DFT results

adsorbate-free Ir(111), band of the twist of CH2 bonded to two C (mixed with the wag of CH2 bonded to C and Ir; the higher in wavenumber of 2 such; one mode per cell) at the reacting site after the step Ru(EtCp)2 → C14H17Ru* + H* (Ru(EtCp)2 dissociates at a C-H bond of an ethyl's CH3), 1.0 nm² cell
functional: r2SCAN+rVV10
remark: the product may have lower forms
assigned motion's contribution to the vibrational band: 23 %

Ti-alloyed polar Pca2₁ HfO2 with Ti on 12.5% of cation sites, clamped to the polar phase's (001) plane at +2% biaxial strain, in its own lowest orientation, one quasi-random Hf28Ti4O64 cell
functional: LDA
remark: not checked against measurements
pseudocubic lattice parameter, shortest axis: 4.885 Å
intermediate pseudocubic lattice parameter: 5.036 Å
largest of the three pseudocubic cell lengths: 5.259 Å

amorphous Ga-Zn-O with Ga:Zn = 1:5, Zn atom (with a share of the trapped electrons; neighbours O at 1.94, 1.98 and 2.46 Å; nearest metal Ga at 2.42 Å; 1.51 Å from the defect) at an O vacancy with one H 2.8 Å away (charge -1; as H on metal; the missing O was bonded to 1 Ga and 2 Zn; the metals nearest to the vacant site are Zn at 1.5 Å, Ga at 1.6 Å, Zn at 1.9 Å, Zn at 3.2 Å and Zn at 3.5 Å)
functional: LAK on r2SCAN geometries
remark: such values missed their lab check; a learned potential made the glass; metals trap two of the electrons, and in HSE06 such forms are almost never as stable as charge +1
nuclear quadrupole coupling constant C_Q of ⁶⁷Zn: 24.8 MHz
EFG tensor asymmetry: 0.05

amorphous SiO2 surface at a coverage of 4.1 OH per nm², surface O atom (bonded to Si, and to Ge of the adsorbate; 0.3 Å below the adsorbate-free surface's top heavy atom; one of 2 alike) beside the adsorbed product of the step O-H* + O-GeH3* → (O)2GeH2* + H2 (earlier: Ge2H6 binds at O-H and loses GeH3 as GeH4; GeH3 = germyl), coverage 0.69 per nm²
functional: HSE06 ΔSCF on r2SCAN+rVV10 geometries
remark: its lab check passed, but had no case like this; one small patch, and a learned potential made the glass; the surface is metastable, as it has a lower form; the product may have lower forms
E_B(O 1s) (adsorbate-free surface E_vac = 0, calibrated to one experimental line): 537.79 eV
XPS chemical shift of O 1s from the substrate component: -0.38 eV